{"compound": "Ti3MoGa2 (11-20) surface", "space_group": "#164", "method": "r2SCAN meta-GGA", "surface energy σ [J m-2]": 2.22}
{"compound": "BaAlGe5O2N7 (011) surface", "space_group": "#1", "method": "r2SCAN meta-GGA", "remark": "may be polar", "surface energy σ [J m-2]": 1.71}
{"compound": "MoSi2-type Ti2Pd (107) surface", "method": "r2SCAN meta-GGA", "surface energy σ [J m-2]": 2.07}
{"compound": "YSb3Se6 (10-1) surface", "space_group": "#11", "method": "r2SCAN+rVV10", "remark": "perhaps lowered by a distortion", "surface energy σ [J m-2]": 0.27}
{"compound": "TmMn6InSn5 (0001) surface", "space_group": "#187", "method": "r2SCAN meta-GGA", "surface energy σ [J m-2]": 0.83}
{"compound": "Th2OsSn (10-1) surface", "space_group": "#11", "method": "r2SCAN+rVV10", "surface energy σ [J m-2]": 1.20}
{"compound": "ThCo2Ni3 (010) surface", "space_group": "#65", "method": "r2SCAN meta-GGA", "surface energy σ [J m-2]": 1.94}
{"compound": "Y3GeSe2 (105) surface", "space_group": "#71", "method": "r2SCAN meta-GGA", "surface energy σ [J m-2]": 0.76}
{"compound": "CdSnSbP", "space_group": "I212121", "system": "(001) surface", "method": "r2SCAN+rVV10", "surface energy σ [J m-2]": 0.58}
{"compound": "AgCuI2 (102) surface", "space_group": "#122", "method": "r2SCAN+rVV10", "surface energy σ [J m-2]": 0.20}
{"compound": "Ca3AlSb3", "space_group": "Pnma", "system": "(001) surface", "method": "r2SCAN meta-GGA", "surface energy σ [J m-2]": 0.53}
{"compound": "Ba2P7I (001) surface", "space_group": "#11", "method": "r2SCAN meta-GGA", "surface energy σ [J m-2]": 0.27}
{"compound": "Sr2NdRuO6 (10-1) surface", "space_group": "#7", "method": "r2SCAN meta-GGA", "remark": "may be polar", "surface energy σ [J m-2]": 1.13}
{"compound": "ZrTi2 (21-31) surface", "space_group": "#191", "method": "r2SCAN meta-GGA", "surface energy σ [J m-2]": 2.01}
{"compound": "half-Heusler TiPdSn (210) surface", "method": "r2SCAN meta-GGA", "surface energy σ [J m-2]": 1.72}
{"compound": "BaSrNI (01-18) surface", "space_group": "#166", "method": "r2SCAN+rVV10", "surface energy σ [J m-2]": 0.37}
{"compound": "AgIn3P2Se2", "space_group": "P-4m2", "system": "(001) surface", "method": "r2SCAN+rVV10", "surface energy σ [J m-2]": 0.32}
{"compound": "Mo3Ir (210) surface", "space_group": "#223", "method": "r2SCAN meta-GGA", "surface energy σ [J m-2]": 2.98}
{"compound": "TaFeB3 (131) surface", "space_group": "#63", "method": "r2SCAN meta-GGA", "surface energy σ [J m-2]": 2.20}
{"compound": "Co21Ga2B6", "space_group": "Fm-3m", "system": "(110) surface", "method": "r2SCAN meta-GGA", "surface energy σ [J m-2]": 2.49}
{"compound": "Ta5Ge3", "space_group": "I4/mcm", "system": "(114) surface", "method": "r2SCAN meta-GGA", "surface energy σ [J m-2]": 2.25}
{"compound": "Ti3Ru", "space_group": "Immm", "system": "(010) surface", "method": "r2SCAN meta-GGA", "surface energy σ [J m-2]": 2.22}
{"compound": "Mg14AlBi (10-10) surface", "space_group": "#187", "method": "r2SCAN meta-GGA", "surface energy σ [J m-2]": 0.62}
{"compound": "germanium diselenide (GeSe2)", "space_group": "#72", "system": "(110) face", "method": "r2SCAN+rVV10", "surface energy σ [J m-2]": 0.13}
{"compound": "ThNi2", "space_group": "Cmmm", "system": "(021) surface, no spin", "method": "r2SCAN meta-GGA", "surface energy σ [J m-2]": 1.30}
{"compound": "FeCoB (211) surface", "space_group": "#46", "method": "r2SCAN meta-GGA", "surface energy σ [J m-2]": 2.71}
{"compound": "BaInO3 (110) surface", "space_group": "#221", "method": "r2SCAN meta-GGA", "surface energy σ [J m-2]": 0.80}
{"compound": "BaCd2O3", "space_group": "Pmmn", "system": "(010) surface", "method": "r2SCAN+rVV10", "surface energy σ [J m-2]": 0.99}
{"compound": "RbBiS2 (10-11) surface", "space_group": "#166", "method": "r2SCAN+rVV10", "surface energy σ [J m-2]": 0.42}
{"compound": "Fe3Ge", "space_group": "Pm-3m", "system": "(221) surface", "method": "r2SCAN meta-GGA", "surface energy σ [J m-2]": 1.97}
{"compound": "Cd5OS4 (118) surface", "space_group": "#119", "method": "r2SCAN+rVV10", "surface energy σ [J m-2]": 0.73}
{"compound": "CrB-type manganese monoboride (101) surface", "method": "r2SCAN meta-GGA", "surface energy σ [J m-2]": 2.52}